DFT results

the reaction RuO4* → RuO3* + O* on Ru(10-15) by rev-vdW-DF2 (remark: it probably has a faster way to split) -> breaking Ru-O bond distance at the TS 2.46 angstrom, ν‡ (magnitude of the imaginary frequency, fixed slab) 170 cm⁻¹, net adsorbate charge at the transition state from Bader analysis -2.25 e, zero-point energy correction to the forward activation energy -0.02 eV